{"compound": "Sr2V2O7", "system": "film, in (110) orientation,, about 12 Å thick (on the ordered crystal's own axes)", "method": "HISS", "electron affinity [eV]": 2.16}
{"compound": "ordered Ba0.5Sr0.5Se0.5Te0.5", "space_group": "R3m", "system": "(11-20) surface, 9.3 Å film", "method": "GGA-PBEsol", "electron affinity [eV]": 2.43}
{"compound": "CsSrBr3", "space_group": "R3c", "system": "(11-20) surface, 4.2 Å film", "method": "HSEsol", "electron affinity [eV]": 1.95}
{"compound": "SrAg2S2", "space_group": "P-3m1", "system": "(0001) surface, 20.7 Å film", "method": "HISS+SOC", "electron affinity [eV]": 3.14}